DFT results

stishovite (SiO2) in P42/mnm by DFT (PBEsol) -> energy relative to the P6322 structure -99.44 meV/atom